Computed values

When Rb2ThF6 [P-62m] is calculated with DFT-r2SCAN, the net magnetization is 0.00 Bohr magnetons per atom.

We ran DFT-r2SCAN on HgZn [P213] and found that its ρ<sub>calc</sub> is 11.49 g cm⁻³, its cohesive energy is 0.80 eV/atom and its total density of states (TDOS) at E<sub>F</sub> is 0.193 per eV per atom.

We ran DFT-r2SCAN on trigonal Pa<sub>2</sub>C<sub>2</sub>S [P-3m1] and found that its volume is 18.0 A^3/atom.

When triclinic NaI<sub>3</sub>Br<sub>3</sub> [P-1] is calculated with r2SCAN+rVV10, the ρ<sub>calc</sub> is 4.36 g cm⁻³, the decomposition energy (negative if stable) is 21 meV/atom and the cohesive energy is 1.96 eV/atom.

We ran DFT-r2SCAN on I2O5 [Cm] and found that its net magnetization is 0.00 Bohr magnetons per atom.

We ran r2SCAN+rVV10 on LaBr4O2(ClO2) [P1] and found that its enthalpy of formation is -0.86 eV/atom.

We ran G0W0 with the Bethe-Salpeter equation (from r2SCAN) on cubic perovskite rubidium magnesium hydride and found that its lowest direct excitonic transition energy from G₀W₀ and the Bethe–Salpeter equation is 6.30 eV and its calculated excitonic binding energy entering the optical bandgap is 0.60 eV.

We ran DFT-r2SCAN on RbGeBrF3 [Cm] and found that its calculated energy band gap is 3.58 eV.

When KBaRu4As4 [Cmmm] is calculated with r2SCAN, from the optical spectrum, the ħω_p (Drude) is 3.00 eV.

When rhombohedral TlHoS<sub>2</sub> [R-3m] (temperature: 300, carriers: holes, doping: 19) is calculated with derived from HSE06 and from r2SCAN's bands with HSE06's correction to the gap (with spin-orbit coupling) (remark: 4f levels left out), the calculated band gap with SOC is 1.77 eV.

When rhombohedral ordered CaI<sub>0.75</sub>Cl<sub>1.25</sub> [R3] is calculated with DFT-r2SCAN, the net magnetization is 0.00 Bohr magnetons per atom.

We ran DFT-r2SCAN on Bi2Si2O7 [C2/m] and found that its electron effective mass m* is 0.78 m_e.

We ran r2SCAN+rVV10 on Zr2Te4O11Cl2 [P-1] (remark: without LO-TO splitting) and found that its maximum zone-center phonon frequency (no LO-TO splitting) is 925 cm-1.

We ran DFT-HSE06 on AgAlWO5 [Cc] and found that its calculated lowest direct bandgap is 3.69 eV.

We ran r2SCAN+rVV10 on monoclinic Y<sub>3</sub>RuI<sub>3</sub> [P2<sub>1</sub>/m] and found that its net magnetization is 0.00 Bohr magnetons per atom.

When tetragonal SrPt<sub>3</sub>B [P4mm] is calculated with DFT-r2SCAN, the ρ<sub>calc</sub> is 13.69 g cm⁻³ and the total density of states (TDOS) at E<sub>F</sub> is 0.35 per eV per atom.

When tetragonal ZnBe<sub>2</sub>I<sub>4</sub>Br<sub>2</sub> [P-4n2] is calculated with r2SCAN+rVV10, the enthalpy of formation is -0.81 eV/atom.

We ran r2SCAN+rVV10 on triclinic CsGeTaS<sub>5</sub> [P-1] and found that its volume is 25.9 A^3/atom.

When 3R-zirconium dichloride [R3m] is calculated with HSE06+D3, the high-frequency dielectric constant ε<sub>∞</sub> is 8.78, the wavenumber of the lowest optical phonon at the Γ point is 209 cm-1 and the highest zone-centre vibrational frequency including the LO shift is 367 cm-1.

When orthorhombic PtZnGe [Pnma] is calculated with DFT-r2SCAN, the volume is 16.2 A^3/atom.

We ran r2SCAN+rVV10 on tetragonal CaMgBiAs [I4/mmm] and found that its volume is 26.1 A^3/atom.

We ran DFT-HSE06 on PbI2 [Fm-3m] and found that its calculated lowest direct bandgap is 2.75 eV. In experiments on PbI2 (hexagonal, P-3m1), the band gap is 2.32 eV (298 K).

When orthorhombic Tc<sub>6</sub>RuRh [Amm2] is calculated with DFT-r2SCAN, the ρ<sub>calc</sub> is 11.73 g cm⁻³, the cohesive energy is 6.25 eV/atom and the total density of states (TDOS) at E<sub>F</sub> is 0.914 per eV per atom.

We ran DFT-r2SCAN on the hexagonal WNiP<sub>2</sub> (10-10) surface [P6<sub>3</sub>/mmc] (without spin polarization) and found that its work function φ is 5.06 eV.